DFT results

CdBaO2 (space group P3121, No. 152), on the lattice of BaZnO2
functional: PBEsol+D3(BJ)
computed minimum direct band gap: 2.118 eV

NbTaSn2O7 (space group Cm, No. 8)
functional: DD-RSH-CAM
computed minimum direct band gap: 3.229 eV